Computed values

Calculations on tetragonal Ag1 B1 Be3 Cu5 (space group P4mm) with DFT-r2SCAN yield a formation energy of 0.12 eV per atom.